Calculated properties

With DFT-r2SCAN, we obtain for Ga$_{3}$NiO$_{3}$ (Cm, monoclinic) a ΔH$_{f}$ of -1.54 eV per atom. With DFT-r2SCAN, we obtain for Os$_{4}$Ru$_{5}$Ti$_{7}$Sb$_{4}$ (R3m, rhombohedral) a shear modulus G of 107 GPa and a modulus of elasticity in tension of 274 GPa.